Computed values

We ran vdW-DF-cx on Cu4 In2 Sb1 Sn1 in No. 6 (remark: doubtful: it includes the strain energy of another functional's geometry) and found that its energy of mixing ΔE_mix (reference states: Cu₂InSn and Cu₂InSb, both in space group Pmc21) is 1.637 meV per atom.